DFT-r2SCAN gives orthorhombic CuSr (Pnma, orthorhombic) a bare conduction-electron plasma energy Ep of 3.74 eV, a lowest principal unscreened plasma frequency of 3.15 eV, a lowest plasmon excitation energy of 6.09 eV, a quasi-static Q_LSPR (−ε1/ε2) at 633 nm of 0.98, an αs (opaque sample) of 36 % and a visible light transmission (VLT) through a 10 nm film of 47 %.

DFT-r2SCAN predicts that Ca3Ni4Sn4 (I-43m) has a bare conduction-electron plasma energy Ep of 2.70 eV, a lowest plasmon excitation energy of 12.83 eV, a quasi-static Q_LSPR (−ε1/ε2) at 633 nm of 0.07, an αs (opaque sample) of 46 %, a visible light transmission (VLT) through a 10 nm film of 30 % and a mean ε2 over 800–2500 nm (interband only, no Drude term) of 31.